DFT (LDA) gives the (10-10) facet of La6In2Sb (P-62m) (15.1 Å film) (remark: doubtful: it includes the strain energy of another functional's geometry) a surface energy of 1.0 J/m².

HSEsol gives the (100) facet of Y4N3 (I4/mmm) (4.9 Å film) (remark: doubtful: it includes the strain energy of another functional's geometry) a surface energy of 1.1 J/m².

DFT-r2SCAN gives the (010) facet of MoRuAl4 (Cmmm) (12.7 Å film) (remark: doubtful: it includes the strain energy of another functional's geometry) a surface energy of 1.1 J/m².

DFT-r2SCAN predicts that the (10-10) facet of Ta2Co3Sn (P6_3/mmc) (8.6 Å film) has a surface energy of 2.9 J/m².

DFT-r2SCAN gives the (10-10) facet of Ba5Ca (P-62m) (6.4 Å film) (remark: doubtful: the cells may differ in a second way, such as a distortion that only some of them made, so their differences needn't come from the stated change) a surface energy of 0.3 J/m².

DFT-PBEsol gives the (110) facet of Rh8Ni (I4/mmm) (16.9 Å film) a surface energy of 2.8 J/m².

DFT-HSE06 predicts that the (110) facet of MoPt2 (Immm) (6.8 Å film) (remark: doubtful: it includes the strain energy of another functional's geometry) has a surface energy of 2.2 J/m².

MACE-MPA-0 (machine-learned potential) predicts that the (100) surface of CsAgS3 (C2/c) (11.2 Å film) has a surface energy of 0.3 J/m².

DFT-r2SCAN gives the (110) facet of PtAuAg2 (Pmm2) (9.2 Å film) a surface energy of 1.1 J/m².

DFT-r2SCAN predicts that the (100) facet of RhCo5Ni2 (Pmmn) (8.1 Å film) (remark: doubtful: it includes the strain energy of another functional's geometry) has a surface energy of 2.2 J/m².

MACE-MPA-0 (machine-learned potential) gives the (100) surface of Ir2CoNi (I-4m2) (3.6 Å film) a surface energy of 2.4 J/m².

DFT-PBEsol gives the (010) surface of HfPdSb (Pnma) (4.4 Å film) a surface energy of 1.1 J/m².